Calculated properties

Task: estimate the SOGGA11 result for a Nb-for-In substitution (Nb_In) in zinc-blende InAs [F-43m] (Nb doping level: 6.25%).
Answer: net spin moment of the cell 1.926 μB and largest spin moment on one atom 1.003 μB

Q: What does DFT-PBEsol give for a (110) slab of Ge1 Rh2 Zn1 [Fm-3m] (slab thickness = 4.2 Å)?
A: The density of states within about 0.2 eV of the Fermi level is 0.545 states/eV per atom.